| Crystal | Space group | Case | Method | Result |
|---|---|---|---|---|
| rhombohedral Ni3Sr | R-3m | - | PET-OMat-S (machine-learned potential) | E_f -0.05 eV atom⁻¹ |
| BaSrO2 | P-3m1 | 2 + 2 superlattice | DFT-HSE06 | calculated band-gap energy 4.04 eV |
| Hf2Zr2FeCoNi2 | Amm2 | 2 + 2 superlattice | DFT-r2SCAN | V/N 16.0 Å^3/atom |
| ZnCd5Se2Te4 | P3m1 | - | SCAN+rVV10 | electron band mass 0.08 m₀ |
| CoRuCuAl2 | P4mm | 1 + 1 superlattice | r2SCAN+rVV10 | density of states N(E) averaged over approximately E_F ± 0.4 eV 0.703 states/eV per atom |
| tetragonal Al2Co2Ru2NbTa | P-4m2 | 2 + 2 superlattice | SOGGA | V/N 13.6 Å^3/atom |
| HfZrNi2Si2Ge2 | Pmm2 | 1 + 1 superlattice | DFT-HSE06 | density of states N(E) averaged over approximately E_F ± 0.4 eV 0.442 states/eV per atom |
| rhombohedral Ga2Hf4BC | R3m | 1 + 1 superlattice | r2SCAN+SOC | calculated band-gap energy 0.00 eV |
| tetragonal CuHf | P4/nmm | - | MVS | calculated band-gap energy 0.00 eV |
| tetragonal Ir2Ti2Gd | I4/mmm | - | DFT-r2SCAN | V/N 19.3 Å^3/atom |
| rhombohedral Zn2PtPdO4 | R-3m | 1 + 1 superlattice | MACE-MPA-0 (machine-learned potential) | shear modulus (VRH average) 42.91 GPa; aggregate Young's modulus Y (VRH) 115.2 GPa; elastic tensor component C11 148.1 GPa; elastic tensor component C12 81.34 GPa; elastic tensor component C13 81.39 GPa; elastic tensor component C33 408.9 GPa |
| Ti2CdAu | P21/m | 4 + 4 superlattice | DFT-PBEsol | density of states N(E) averaged over approximately E_F ± 0.4 eV 0.758 states/eV per atom |